Simulation summary

crystal, space group, case, theory, remark, DOS within ~0.2 eV of E_F [states/eV per atom]
CrTiH, No. 38, "(110) facet, slab thickness = 7.5 Å", PBE, doubtful, 0.846